Computed values

Formula, Space group, Functional, Cell volume per atom [Å³ per atom]
Ni2WO4(O2), "Pc, No. 7", r²SCAN+U, 10.2
TeS, "P3121, No. 152", r²SCAN+D4, 29.3
ScAlNb2Te6, "Cm, No. 8", r²SCAN+rVV10, 28.5
BaCoGaN2, "R-3m, No. 166", DFT-r2SCAN, 18.2
LaMnHfO5, "P21, No. 4", r²SCAN+U, 13.3
Ru2IrO5, "C2/m, No. 12", DFT-r2SCAN, 11.0
La2Re3O9, P-3c1, DFT-HSE06, 13.0
AgCrVO4, "Pmma, No. 51", r²SCAN+U, 11.8